DFT results

At the r²SCAN+rVV10 level, a sheet of CaPb3I8 (+0.75% biaxial strain in its plane) shows a lowest optical phonon frequency at Γ (imaginary shown as negative) of 25.42 cm-1. According to r2SCAN meta-GGA, HfNb3C2N2 (P-6m2) has a lowest optical phonon frequency at Γ (imaginary shown as negative) of 95.75 cm-1. According to DFT (PBE), Ga₃AlO₆ (Cm, no. 8) has a lowest optical phonon frequency at Γ (imaginary shown as negative) of 111.6 cm-1. According to DFT-LDA, AlGa₃As₄ (Amm2, no. 38) (under an applied pressure of 8 GPa) has a lowest optical phonon frequency at Γ (imaginary shown as negative) of 42.46 cm-1. At the DFT-LDA level, 1T-SnSe₂ (P3̄m1, no. 164) shows a lowest optical phonon frequency at Γ (imaginary shown as negative) of 129.4 cm-1. At the PET-MAD-S 1.6 (machine-learned potential) level, AlIn₄SbPAs₅ (Cm, no. 8) shows a lowest optical phonon frequency at Γ (imaginary shown as negative) of 35.19 cm-1. At the MACE-MPA-0 (machine-learned potential) level, Mo2MnFe (P4/mmm) shows a lowest optical phonon frequency at Γ (imaginary shown as negative) of 108.8 cm-1. At the PBE+D3(BJ) level, WAs₂ (I4/mmm, no. 139) (remark: doubtful: it relaxed to a cell whose proportions differ from the given one's by over 8%) shows a lowest optical phonon frequency at Γ (imaginary shown as negative) of 142.5 cm-1.